Computed values

crystal & system & theory & remark & result \\
\hline
OH-terminated amorphous InGaZnO₄ (6.9 OH nm⁻²) & band of the antisymmetric Zn-O stretch of O bonded to Al and two Zn (mixed with the skeletal bend at Al bonded to two Cl and two O; one mode per cell) at the reacting site before the step O-AlCl2* + H2O → O-AlCl(OH)* + HCl (earlier: AlCl3 monomer binds at O-H and loses Cl as HCl), 1.2 nm² cell & rev-vdW-DF2 & one small patch, and a learned potential made the glass & mean length of the stretching bonds 1.948 Å \\
OH-terminated amorphous SiO₂ (4.1 OH nm⁻²) & band of the Si-O stretch of OH bonded to Si (mixed with the bend of OH bonded to Si; motion of the slab's own bonds; the higher in wavenumber of 2 such; one mode per cell) at the reacting site before the step O-H* + O-SiH3* → (O)2SiH2* + H2 (earlier: SiH3(NiPr2) binds at O-H and loses NiPr2 as HNiPr2), 1.5 nm² cell & rev-vdW-DF2 & one small patch, and a learned potential made the glass & mean length of the stretching bonds 1.609 Å \\
hydroxylated α-Al₂O₃(0001) with a bridging OH density of 15.3 nm⁻² & band of the antisymmetric Si-C stretch of CH3 bonded to Si (mixed with the Al-O stretch of OH bonded to two Al; 2 modes per cell) at the reacting site before the step O-SiMe3* + Al2Me6 → O-Al2Me5* + SiMe4 (earlier: SiMe3(NMe2) binds at O-H and loses NMe2 as HNMe2), 1.4 nm² cell & rev-vdW-DF2 & - & mean length of the stretching bonds 1.893 Å \\
β-Si₃N₄(0001) surface terminated with 6.0 NH₂ and 6.0 NH per nm² & band of the less bonded N-H stretch of hydrogen-bonded NH2 bonded to Hf and Si (one mode per cell) at the reacting site before the step N-HfCl3* + N2H4 → N-HfCl2(NHNH2)* + HCl (earlier: HfCl4 binds at N-H and loses Cl as HCl), 1.5 nm² cell & PBEsol & - & mean length of the stretching bonds 1.029 Å \\
bare Mo(110) & band of the antisymmetric Si-C stretch of CH3 bonded to Mo and Si (one mode per cell) at the reacting site after the step SiHMe3 → SiMe3* + H*, 1.1 nm² cell & rev-vdW-DF2 & the product may have lower forms & mean length of the stretching bonds 1.928 Å \\
clean Ru(0001) & band of the Ru-C stretch of CH2 bonded to C and Ru (mixed with the skeletal bend at CH bonded to two C, Pt and Ru; one mode per cell) at the reacting site after the step Pt(MeCp)Me3 → C9H15Pt* + H* (Pt(MeCp)Me3 dissociates at a C-H bond of the ring's methyl), 1.0 nm² cell & rev-vdW-DF2 & the product may have lower forms & mean length of the stretching bonds 2.176 Å \\
clean Rh(111) & band of the antisymmetric Rh-O stretch of O bonded to three Rh (2 modes per cell) at the reacting site after the step OMe* → O* + CH3* (earlier: OMe is adsorbed alone), 1.0 nm² cell & PBEsol & the product may have lower forms & mean length of the stretching bonds 1.985 Å \\
Si(110) surface with all other sites capped by H & band of the symmetric C-H stretch of CH3 bonded to Ga (mixed with the symmetric C-H stretch of CH3 bonded to Si; 2 modes per cell) at the reacting site after the step Ga(CH3)3(g) → Ga(CH3)2* + CH3* (at two bonded surface atoms (bare Si and bare Si)), 1.3 nm² cell & PBEsol & the product may have lower forms & mean length of the stretching bonds 1.104 Å \\
bare Ir(111) & band of the antisymmetric Pt-C stretch of CH3 bonded to Pt (2 modes per cell) at the reacting site after the step Pt(MeCp)Me3 → C9H15Pt* + H* (Pt(MeCp)Me3 dissociates at a C-H bond of the ring's methyl), 1.0 nm² cell & r2SCAN+rVV10 & the product may have lower forms & mean length of the stretching bonds 2.047 Å; Cartesian force constant between the bond's two atoms (along the bond) 10.7 eV/Å² \\